{"compound": "m-HfO2", "system": "defect pair of a fluorine-for-oxygen substitution and a nitrogen-for-oxygen substitution (F_{O}–N_{O}), charge +1, spin 1/2, on the O site with 3 Hf at a mean 2.08 Å and the O site with 3 Hf at a mean 2.08 Å, about C1 symmetry, nucleus: O with 3 Hf at 2.04 to 2.14 Å, 2.87 Å from the atom with the most spin", "method": "HSE06", "remark": "this charge is never the stable one", "N_p↑ − N_p↓ in the atom's PAW sphere [electrons]": 0.023}
{"compound": "β-Si3N4", "space_group": "P63/m, hexagonal", "system": "arsenic-for-silicon substitution (As_{Si}), charge -2, spin 1/2, about C1 symmetry, nucleus: N with 2 Si at 1.71 Å and 1 As at 1.91 Å, 1.91 Å from the atom with the most spin", "method": "HSE06", "remark": "this charge is never the stable one", "N_p↑ − N_p↓ in the atom's PAW sphere [electrons]": 0.022}
{"compound": "α-quartz SiO2", "system": "oxygen divacancy (V_{O}–V_{O}), charge -1, spin 1/2, about C2 symmetry, nucleus: O with 2 Si at 1.61 to 1.67 Å, 3.61 Å from the atom with the most spin, mean of 2 alike", "method": "HSE06", "N_p↑ − N_p↓ in the atom's PAW sphere [electrons]": 0.003}
{"compound": "α-Al2O3", "space_group": "R-3c, rhombohedral", "system": "defect pair of a silicon-for-aluminum substitution and the oxygen vacancy (Si_{Al}–V_{O}), charge 0, spin 1/2, about C1 symmetry, nucleus: O with 3 Al at 1.81 to 1.90 Å, 2.2 Å from the atom with the most spin", "method": "HSE06", "remark": "this charge is never the stable one", "N_p↑ − N_p↓ in the atom's PAW sphere [electrons]": 0.030}
{"compound": "InGaZnO4", "space_group": "P2/m", "system": "Cr on Ga's site, Ga and Zn ordered in rows, charge 0, spin 3/2, about Cs symmetry, nucleus: O with 1 Ga at 1.86 Å, 1 Cr at 1.94 Å and 1 Zn at 2.01 Å, 1.94 Å from the atom with the most spin, mean of 2 alike", "method": "HSE06", "N_p↑ − N_p↓ in the atom's PAW sphere [electrons]": 0.009}
{"compound": "monoclinic ZrO2", "space_group": "P21/c, monoclinic", "system": "aluminum-for-zirconium substitution (Al_{Zr}), charge 0, spin 1/2, about C1 symmetry, nucleus: O with 1 Al at 1.86 Å and 2 Zr at 2.04 to 2.16 Å, 2.68 Å from the atom with the most spin", "method": "HSE06", "remark": "a lower, rearranged state exists", "N_p↑ − N_p↓ in the atom's PAW sphere [electrons]": 0.026}
{"compound": "wurtzite GaN", "space_group": "P63mc", "system": "N on Ga's site, charge +1, spin 1/2, about C3v symmetry, nucleus: N with 3 Ga at 1.87 Å, 2.5 Å from the atom with the most spin", "method": "HSE06", "N_p↑ − N_p↓ in the atom's PAW sphere [electrons]": 0.139}
{"compound": "wurtzite AlN", "system": "defect pair of an oxygen-for-nitrogen substitution and the aluminum vacancy (O_{N}–V_{Al}), charge -1, spin 1/2, about C1 symmetry, nucleus: N with 3 Al at 1.80 Å, 3.45 Å from the atom with the most spin", "method": "HSE06", "N_p↑ − N_p↓ in the atom's PAW sphere [electrons]": 0.034}